Computed values

LAK on r2SCAN geometries predicts that a Ga atom (bonded to 4 O; 2.81 Å from the defect) at interstitial H (charge -1; as H on metal; nearest metals In at 1.8 Å, In at 2.0 Å, Ga at 2.8 Å, Ga at 2.8 Å and In at 3.2 Å) in amorphous In-Ga oxide (In:Ga = 1:5) (remark: such values missed their lab check; a learned potential made the glass; usually not the lowest form at this charge; includes a lasting rearrangement of the glass) has a ⁷¹Ga quadrupole coupling C_Q (eQV_zz/h) of -18.2 MHz.